Computed values

At the DFT (LDA) level, PdPtSi<sub>2</sub>(100) surface (Pmn2<sub>1</sub>, #31) (5.3 Å slab) shows an electron work function of 4.96 eV.

According to DFT-PBE, a (001) slab of Ge2IrNiPd2 (P-4m2, tetragonal) (6.4 Å thick) has an electron work function of 4.63 eV.

According to WC, CGeSi<sub>2</sub>(11-20) surface (R3m, #160) (6.9 Å slab) has an electron work function of 4.43 eV.

At the DFT-PBEsol level, dinickel boride(101) surface (I4/mcm, #140) (6.4 Å slab) shows an electron work function of 4.98 eV.

At the DFT-PBEsol level, In<sub>3</sub>Ni<sub>2</sub>(0001) surface (P-3m1, #164) (16.1 Å slab) shows an electron work function of 4.12 eV.

At the DFT-PBE level, a slab model of the (110) surface of molybdenum (film thickness ~9 Å) shows an electron work function of 4.60 eV.

According to DFT (LDA), β-tin-type indium(III) antimonide(100) surface (I-4m2, #119) (14.5 Å slab) has an electron work function of 4.45 eV. Measurements on InSb (zinc blende, F-43m) find a work function of 4.77 eV.

At the DFT (LDA) level, the (010) surface of Ta3CN2 (Amm2) (13.7 Å film) shows an electron work function of 4.48 eV.

At the DFT-PBEsol level, Au<sub>3</sub>Cu(110) surface (P4/mmm, #123) (8.1 Å slab) shows an electron work function of 5.09 eV.

According to DFT (LDA), a nanosheet of NbS<sub>4</sub>W (Cm, #8) (1 layer thick) has an electron work function of 6.17 eV.

According to AM05, CrLiSSe(11-20) surface (R3m, #160) (3.6 Å slab) has an electron work function of 4.72 eV.

At the DFT-PBEsol level, titanium aluminide(11-20) surface (P-6m2, #187) (8.6 Å slab) shows an electron work function of 3.06 eV.

At the DFT-r2SCAN level, C<sub>2</sub>CrNb(11-20) surface (P-6m2, #187) (7.3 Å slab) (remark: doubtful) shows an electron work function of 3.84 eV.

According to DFT-PBEsol, Mn<sub>3</sub>Sn(0001) surface (P6<sub>3</sub>/mmc, #194) (6.4 Å slab) has an electron work function of 4.54 eV.

According to DFT-PBEsol, a slab model of the (001) surface of nickel monosilicide (thickness ≈ 9 Å, Pt substituted for the outermost Ni) has an electron work function of 4.93 eV.

At the r²SCAN+rVV10 level, LiNiOS(11-20) surface (P3m1, #156) (4.5 Å slab) shows an electron work function of 5.21 eV.